Simulation summary

[hybrid DFT (HSE06)] beta-CSi, Li-for-C substitution, charge +1, 2 unpaired electrons, Li relaxed off the site, like an interstitial beside a vacancy (remark: from a small supercell, whose images affect the defect strongly; rough, as a distortion around the defect is nearly unstable): spring constant for stretching between lithium and each of the 2 closest carbon atoms adjacent to it or to its initial position = 3.9 eV/Å², longitudinal spring constant between lithium and its 3rd nearest carbon atom among the neighbors of its relaxed and initial positions = 3.5 eV/Å², Li–Si bond-stretching force constant (closest Si atom among the neighbours of Li and of its original site) = 5.5 eV/Å², k_stretch(Li–Si) for the 2nd–3rd nearest Si neighbouring Li or its starting site = 5.0 eV/Å², k_stretch(Li–Si) for the 4th–5th closest Si to Li among those adjacent to it or to its initial site = 3.5 eV/Å², Li–Si bond-stretching force constant (6th closest Si atom among the neighbours of Li and of its original site) = 3.4 eV/Å²